First-principles data

We ran rVV10 on Y₂AlInCl₈ (space group P1̄) and found that its computed minimum direct band gap is 2.290 eV.
When Sc₂Tl₂SSe₃ (space group P3m1) is calculated with HSE06, the computed minimum direct band gap is 2.219 eV.
When akimotoite (magnesium metasilicate) (space group R3̄) (+1.5% [11̄00] uniaxial strain, lateral dimensions fixed) is calculated with mBJ, the computed minimum direct band gap is 7.981 eV. As measured, unstrained MgSiO3 (enstatite, Pbca) has a band gap of 8.8 eV (300 K, normal-incidence specular reflectance).
We ran HSE06 on CdZn₂S₂Se (space group C222) (+1.5% (001) biaxial strain, out-of-plane dimension fixed) and found that its computed minimum direct band gap is 1.680 eV, its E(ε) − E(0) is 4.362 meV/atom and its average in-plane stress (tensile positive) is 2.208 GPa.
When indium germanate (In₂Ge₂O₇) (space group C2/m) (lattice fixed to that of Y₂Ge₂O₇) is calculated with MGGAC, the computed minimum direct band gap is 2.419 eV. As measured, unstrained In2Ge2O7 (C2/m) has a band gap of 4.43 eV.
We ran HSE06 on Al2CO (space group I-42d) (+2% uniaxial strain along [100]) and found that its computed minimum direct band gap is 3.214 eV.
We ran r2SCAN on rock-salt lead selenide (space group Fm3̄m) (+1.8% [001]/[110] shear strain) and found that its computed minimum direct band gap is 0.654 eV. As measured, unstrained PbSe (rocksalt, Fm-3m) has a smallest direct gap of 0.29 eV (300 K).
When CdPbSeTe (space group P3m1) is calculated with PBEsol+D3(BJ) (remark: doubtful: the gap is so narrow that the bands may be crossed or inverted), the computed minimum direct band gap is 0.031 eV.
When Cs₂K₂ZnP₂ (space group R3̄m) (biaxial ε_∥ = +0.75%, (112̄0) plane) is calculated with HSE06, the computed minimum direct band gap is 1.851 eV.
We ran DD-RSH-CAM on CaZn₅O₆ (space group P31m) and found that its computed minimum direct band gap is 4.505 eV.
We ran LDA on Cu2ZnHfS4 (space group I-42m) and found that its computed minimum direct band gap is 1.167 eV.
We ran HSE06 on SnCd₂ZnO₄ (space group Imma) and found that its computed minimum direct band gap is 1.360 eV.